Calculated properties

InAlO3 in R3c, -1% biaxial strain in the (0001) plane / MACE-MPA-0 (machine-learned potential) / mean atomic volume: 10.4 Å3/atom
Y2CH2 in I-4m2 / PBEsol / mean atomic volume: 21.0 Å3/atom